We ran DFT-r2SCAN on the (101) surface of reidite (ZrSiO4) (I41/a) (ZrO-terminated, with O beneath) and found that its surface energy is 1.72 J/m2.
When the (0001) surface of rhombohedral C1 O1 Zr2 (R-3m) (terminated by half a plane of O, with Zr beneath) is calculated with DFT-r2SCAN, the surface energy is 1.39 J/m2.